Calculated properties

| compound | space group | case | theory | WF [eV] |
|---|---|---|---|---|
| (103) tetragonal BaFeNiAs2 surface | I-4m2 | Ni-terminated, with As beneath | r2SCAN | 3.74 |
| (111) cubic CuAu3 surface | Pm-3m | CuAu3-terminated, with CuAu3 beneath | r2SCAN | 5.06 |
| (001) tetragonal ZrTiAs surface | I4/mmm | Zr-terminated, with As beneath | r2SCAN | 2.86 |
| UMn2Ge2 | I4/mmm | (101) surface, ending in U over Mn | r2SCAN | 2.74 |
| (331) cubic In8IrO8 surface | Fm-3m | O-terminated, with a half layer of In, O, 2 O, a half layer of In and Ir beneath | r2SCAN | 5.20 |
| Y3CuAl3 | C2/m | (20-1) surface, ending in Y over Y and Y | r2SCAN | 3.11 |
| (10-10) hexagonal Zr6CuBi2 surface | P-62m | Zr-terminated, with Bi beneath | r2SCAN | 3.79 |
| PrRh2Ge2 | I4/mmm | (001) surface, ending in Pr over Ge | r2SCAN | 2.55 |
| (001) orthorhombic Sc3Mg4Al surface | Immm | Mg-terminated, with Sc beneath | r2SCAN | 3.94 |
| Sr3Ir2C | C2/c | (101) surface, ending in Sr over Ir | r2SCAN | 2.62 |
| (100) cubic SrLaRh4 surface | F-43m | Sr-terminated, with 2 Rh beneath | r2SCAN | 2.44 |
| Y3RuPd2 | P4/mmm | (001) surface, ending in Y over Ru | r2SCAN | 3.18 |